First-principles data

r²SCAN+rVV10 run on CO on AlN(0001) with the top Al atoms 75% OH- and 25% H2O-covered, coverage 1.00 × 10¹⁴ cm⁻², molecular state (remark: the slab has an unscreened polarization field; the surface is metastable, as it has a lower form) finished: d_min(C_ads···H_surf), nonbonded = 2.30 angstrom, largest change in d(C–O) from the free to the adsorbed molecule = 0.000 angstrom